Calculated properties

gaseous PHBr2, name: dibromophosphine; B2GP-PLYP-D3(BJ)//ωB97X-D3(BJ) (remark: not checked against measurements); adiabatic IP 9.29 eV; EA_vert 0.07 eV; adiabatic electron affinity (EA_a) 1.63 eV; anion vertical electron detachment energy (VEDE) 3.69 eV
the reaction CuO(dmap)* → CuO* + dmap* on Cu(111), dmap: 1-dimethylamino-2-propoxide; harmonic transition-state theory on r²SCAN+rVV10//rev-vdW-DF2 (remark: the same calculation in rev-vdW-DF2 missed its lab check on barriers); log10 of the forward rate constant in s⁻¹ at 200 °C 3.4; log10 of the forward rate constant in s⁻¹ at 300 °C 5.1; log10 of the forward rate constant in s⁻¹ at 400 °C 6.3; log10 of the backward rate constant in site⁻¹ s⁻¹ at 300 °C and unit coverages 10.0
(0001) face of beta-Si3N4 bearing 6.0 fluorine atoms and 6.0 NH groups per square nanometer, etch step (*N)2(*NH)SiF + HF(g) → (*N)2SiF2···*NH2 (HF adding across the Si-N back bond (to *NH)), A_cell = 1.50 nm²; HSE06-D3(BJ)//r²SCAN+rVV10 with a ωB97M-V cluster correction (remark: not checked against measurements); ΔE_ads prior to reaction (< 0 when bound) -0.19 eV; product energy relative to the separated reactants 0.28 eV
gas-phase dissociation i-C4H10 → tBu + H, parent molecule: isobutane; r²SCAN-D4//ωB97X-D3(BJ) (remark: not checked against measurements); 0 K bond dissociation energy 3.78 eV
amorphous HfO2 with 6.7 OH per nm², reaction O-H* + Hf(MeCp)2Me(OMe) → O-Hf(MeCp)2Me* + MeOH (Hf(MeCp)2Me(OMe) = methoxo(methyl)bis(methylcyclopentadienyl)hafnium) at a full inhibitor layer of butanethiol (bound by BuSH + OH* → C4H9S* + H2O; 3.3 per nm²), 1.19 nm² cell, gas at 10 Pa; transition-state theory on ωB97M-V//r²SCAN+rVV10 (remark: not checked against measurements; a surface atom is drawn up, over an unknown barrier; an unconfirmed saddle; one patch of a glass that a learned potential made; other bonds change too; the separated products may be too high; with estimated vibrations); common logarithm of the net per-site reaction rate in s⁻¹ at 150 °C, competition from other reactions ignored -10.2; common logarithm of the net per-site reaction rate in s⁻¹ at 250 °C, competition from other reactions ignored -9.1; common logarithm of the net per-site reaction rate in s⁻¹ at 350 °C, competition from other reactions ignored -8.4
a free-standing (110) film of 4 cation layers cut from rutile (P42/mnm) TiO2, bare; one-shot HSE06 on r²SCAN+rVV10 orbitals and geometries (remark: not checked against measurements); surface formation energy (mean of both faces) 0.46 J/m^2
gas-phase reaction CoCp(CO)2 + Si(OH)4 → Co(OSi(OH)3)(CO)2 + CpH, second reactant: a molecular model of a silanol, in a model with no Si-H; surface modeled: silica; ωB97M-V//ωB97X-D3(BJ) (remark: not checked against measurements; the saddle lies below the separated products); enthalpy barrier at 298 K with respect to the free reactants on the triplet potential energy surface 77.9 kJ mol⁻¹
Al1 Ru1 [Pm-3m, #221], Va_Ru defect; r²SCAN + defect scattering theory (remark: not checked against measurements); dilute-limit defect resistivity per at.% 6.00 μΩ cm per at.%
cyclo[C(CH3)N(CH3)SiN(CH3)] adsorbed on Co(0001); r²SCAN+rVV10//rev-vdW-DF2 (remark: the same calculation in rev-vdW-DF2 missed its lab check); formation energy referenced to gas-phase CH4, NH3, SiH4 and H2 3.34 eV
the gas-phase reaction Zn(NEt2)2 → Zn(NEt2) + NEt2; CCSD(T)//PBE0-D3(BJ) (remark: not checked against measurements); bond dissociation enthalpy (BDE) at 298 K 325.8 kJ mol⁻¹
O interstitial in amorphous In-Ga-Zn-O (In:Ga:Zn = 1:1:4), at a site where it rests at charge 0 as a peroxide ion, with O bonded to Zn at 2.03 Å, Zn at 2.10 Å, Zn at 2.11 Å, and O bonded to Zn at 1.96 Å, In at 2.26 Å; HISS (remark: a learned potential made the glass; not checked against measurements, and a related check on crystals missed; one site in one model); E_CBM - E(0/2−) 1.13 eV; E(0/2−) - E_VBM 2.14 eV
clean Ru(0001) surface, reaction Ti(NMe2)4 → Ti(NMe2)3* + NMe2* (Ti(NMe2)4 = tetrakis(dimethylamido)titanium) at a full inhibitor layer of bis(dimethylamino)dimethylsilane (bound by SiMe2(NMe2)2 → SiC6H17N2* + ½ H2; 1.9 per nm²), A = 1.57 nm², P = 10 Pa; transition-state theory on rev-vdW-DF2//r²SCAN+rVV10 (remark: not checked against measurements; a structure isn't fully relaxed; from a constrained structure, not a true saddle; the final products' energy is unknown; the inhibitors move aside, over an unknown barrier; with estimated vibrations); common logarithm of the net per-site reaction rate in s⁻¹ at 150 °C, competition from other reactions ignored -33.2; common logarithm of the net per-site reaction rate in s⁻¹ at 250 °C, competition from other reactions ignored -28.1; common logarithm of the net per-site reaction rate in s⁻¹ at 350 °C, competition from other reactions ignored -24.7
dissociation of adsorbed CH2C into adsorbed CHC and H on the Al/Sc-terminated Al3Sc(111) surface; harmonic transition-state theory on optB88-vdW//rev-vdW-DF2 (remark: the same calculation in rev-vdW-DF2 missed its lab check on barriers); log10 of the forward rate constant in s⁻¹ at 200 °C 3.3; log10 of the forward rate constant in s⁻¹ at 300 °C 5.0; log10 of the forward rate constant in s⁻¹ at 400 °C 6.2; log10 of the backward rate constant in site⁻¹ s⁻¹ at 300 °C and unit coverages 5.9
one Hf atom on free-standing graphene with a N-substituted C monovacancy (3 N atoms replacing the rim atoms); r²SCAN+rVV10 (remark: this method missed its lab check); binding strength at the deepest site, measured from the isolated atom (positive if bound) 6.67 eV; saddle-point energy for permeation relative to the free atom -4.79 eV; E_f at the lowest-energy site (μ_Hf = bulk Hf) 0.02 eV; energy relative to bulk Hf at the transition state for passing through 1.89 eV; ΔE_min (ref. adatom on pristine sheet) -5.03 eV; transition-state energy of through-layer migration, adatom on the pristine layer as reference -3.15 eV
a free-standing (111) film of 8 cation layers cut from polar orthorhombic (Pca21) ZrO2, polar axis c, with 4 H2O taken up on each face per 46 Å² cell; r²SCAN+rVV10 (remark: not checked against measurements; some molecules are loosely bound and turn easily; sensitive to the arrangement of H); vacuum-level shift on going from the negatively to the positively polarised face -4.23 eV; change in ionization potential relative to the bare film (from the bulk VBM, averaged over both surfaces) -0.69 eV
amorphous In-Zn oxide (In:Zn = 1:1), O atom (bonded to 2 In and 2 Zn; to 3 In and 1 Zn without the defect; 2.37 Å from the defect) at an O vacancy holding one H (charge +1; as H on metal; the missing O was bonded to 1 In and 3 Zn; nearest metals Zn at 1.9 Å, Zn at 2.0 Å, Zn at 2.1 Å, Zn at 2.7 Å and In at 3.0 Å); HSE06 on r²SCAN geometries (remark: such values missed their lab check; a learned potential made the glass; includes a lasting rearrangement of the glass); ¹⁷O quadrupole coupling constant (C_Q) -2.24 MHz
bare Mo(110), reaction MoOCl4 → MoOCl3* + Cl* at a full inhibitor layer of trimethoxy(propyl)silane (bound by Si(nPr)(OMe)3 → SiC5H13O2* + CH2O* + ½ H2; 2.0 per nm²), 1.54 nm² cell; r²SCAN+rVV10 (remark: an unconfirmed saddle; the inhibitors move aside, over an unknown barrier); Bader partial charge on the reacting Cl atom in the transition-state structure -0.61 e
single Ni atom on suspended 1H-MoS2 monolayer with a nearest opposite-face pair of S vacancies at 6% biaxial tension; rev-vdW-DF2 on r²SCAN+rVV10 geometries (remark: not checked against measurements; the saddle is unconfirmed; a lower path may be missing; leaving the opening costs more; this method shows no barrier at that structure); trans-sheet penetration energy barrier measured from the as-landed position -0.03 eV
amorphous In-Zn oxide (In:Zn = 2:1), 24 Zn atoms, defect-free, quenched sample 2; r²SCAN with semicore states (remark: such values missed their lab check; a learned potential made the glass); mean absolute C_Q(⁶⁷Zn) (all sites) 20.4 MHz; magnitude of the ⁶⁷Zn quadrupole coupling constant C_Q averaged over the 21 atoms with 4 O nearest neighbors 21.9 MHz; magnitude of the ⁶⁷Zn quadrupole coupling constant C_Q averaged over the 3 atoms with 5 O nearest neighbors 10.2 MHz
MoCl5 adsorbed on amorphous SiO2 with 2.1 OSiMe3 and 2.1 OH per nm², coverage 0.69 per nm², intact; r²SCAN+rVV10 (remark: not checked against measurements; distant slab atoms move, so it may depend on the cell's size; one small patch, and a learned potential made the glass; the surface is metastable, as it has a lower form); adsorption energy (negative if bound) -0.88 eV
amorphous In-Ga-Zn oxide (In:Ga:Zn = 5:1:6), O atom (bonded to 1 Ga and 3 Zn; 3.87 Å from the defect) at an O vacancy (charge +2; the missing O was bonded to 1 In, 1 Ga and 2 Zn; nearest metals Zn at 2.0 Å, Ga at 2.1 Å, In at 2.3 Å, Zn at 2.8 Å and Zn at 3.0 Å); r2SCAN (remark: such values missed their lab check; a learned potential made the glass); ¹⁷O quadrupole coupling constant (C_Q) 4.05 MHz; asymmetry parameter of the nuclear quadrupole interaction 0.53
C54 TiSi2, diffusion of the Mn_Ti-Va_Ti complex, path: the lowest for long-range travel along one line; r2SCAN (remark: not checked against measurements); E_mig 4.09 eV
dissociative electron ionisation of an isolated Si2H3 molecule into SiH2Si⁺, atomic hydrogen and 2 outgoing electrons, parent molecule: disilenyl radical; B2GP-PLYP-D3(BJ)//ωB97X-D3(BJ) (remark: not checked against measurements); 0 K thermochemical limit for the reaction 10.43 eV
amorphous phase of In-Ga-Zn-O with 5:1:3 cation stoichiometry, O atom (bonded to 3 In; 2.99 Å from the defect) at interstitial H (charge +1; as a hydroxyl; nearest metals In at 2.5 Å, In at 2.7 Å, Zn at 2.8 Å, In at 2.9 Å and In at 3.0 Å); r2SCAN (remark: not checked against measurements; a learned potential made the glass; without the cell's charged background, about 0.2 eV higher per unit of positive charge; with the core hole its sign may differ); initial-state O 1s binding energy relative to the average for oxygen in the defect-free film -0.29 eV; defect-induced initial-state shift in the O 1s binding energy of the same atom -0.03 eV
dissociation of adsorbed CHCHC into CHCC* and H* on Al-terminated Al3Ta(110); r²SCAN+rVV10//rev-vdW-DF2 (remark: the same calculation in rev-vdW-DF2 missed its lab check); energy barrier for the surface reaction from the adsorbed initial state 1.68 eV
diamond cubic Si [Fd-3m], N on Si's site next to Zn on Si's site, in its lowest form at each charge; DD-r²SCAN; charge-state -1 relaxation volume, Fermi level pinned to the valence band edge -19.6 Å3; Ω_rel for q = -1 with E_F at the conduction-band minimum -16.8 Å3; biaxial strain coefficient of the formation energy ((001) plane, tensile strain positive) in charge state -1, Fermi energy at the valence-band maximum 153 meV/%; strain derivative of the defect formation energy for uniaxial stress along [110] (tensile strain positive), charge state -1, E_F at the VBM, minimum over defect orientations 49 meV/%; maximum strain derivative of the defect formation energy over orientations, uniaxial tension along [110], charge state -1, Fermi level at the VBM 94 meV/%
[Ba(HO2)(OH)(H2O)6] in aqueous solution, distorted dodecahedral, singlet, ligand bound by 1 O, protonated at O; ligand, in any protonation state: peroxide; B3LYP-D4/C-PCM with no outer waters; harmonic wavenumber of the highest-frequency mode 3851 cm-1
C1 W1 [P-6m2, #187], Ru_C defect, rich conditions defined by equilibrium with the elemental solids or by vacancy formation energies falling to zero, other intermetallic or compound phases disregarded; RPBE on r²SCAN geometries (remark: not checked against measurements); E_sol(Ru), W-rich, μ_Ru = E_bulk(Ru) 7.15 eV; E_sol(Ru), C-rich, μ_Ru = E_bulk(Ru) 7.56 eV
GeAsSe [Pnna], P on Se's site, with the pure elements as reservoirs; HSE06 (remark: not checked against measurements); defect formation enthalpy with the Fermi energy at midgap 1.60 eV; thermodynamically stable charge state at E_F = E_VBM + E_g/2 -1 e; charge-state +1 formation energy (E_F at the VB maximum) 0.79 eV; charge-state 0 formation energy (E_F at the VB maximum) 1.62 eV; charge-state -1 formation energy (E_F at the VB maximum) 2.76 eV
low-density amorphous structure of InGaZnO4 at 5.53 grams per cubic centimetre, Ga atom (neighbours O at 1.83, 1.87, 1.88 and 2.34 Å; H at 1.69 Å; nearest metal Ga at 2.93 Å; 1.69 Å from the defect) at an O vacancy holding one H (charge +1; as H on metal; the missing O was bonded to 1 In, 1 Ga and 2 Zn; nearest metals Ga at 1.9 Å, Zn at 2.0 Å, In at 2.3 Å, Zn at 2.6 Å and Ga at 3.5 Å); LAK ΔSCF on r²SCAN geometries (remark: not checked against measurements; a learned potential made the glass; without the cell's charged background, about 0.2 eV higher per unit of positive charge); Ga 2p chemical shift in binding energy, referenced to the average of all Ga sites in the defect-free film 0.42 eV
isolated neutral Na–Cd atom pair, lowest electronic state found, head-on collision, vs. center-of-mass energy; scalar-relativistic CCSD(T) (remark: not checked against measurements); distance of closest approach at 1000 eV 0.506 Å; distance of closest approach at 3000 eV 0.3355 Å
formation of PtCl(CO)2 and CH3Cl from PtCl2(CO)2 and CH3 via gas-phase abstraction; r²SCAN-D4//ωB97X-D3(BJ) (remark: the same calculation in ωB97M-V missed its lab check on transition metals' reaction enthalpies; strong spin-orbit coupling is left out); reaction enthalpy ΔH_r (298 K) -11.4 kJ mol⁻¹